Simulation summary

1. C-for-Si substitution at the (011) twin interface in TiSi2 with the C54 structure, boundary solute density of one atom per 1.13 nm², a, b and c assigned from shortest to longest axis: RPBE (remark: not checked against measurements) minimum segregation energy over all sites, relative to a substitutional site in bulk TiSi2 (negative if bound) -0.60 eV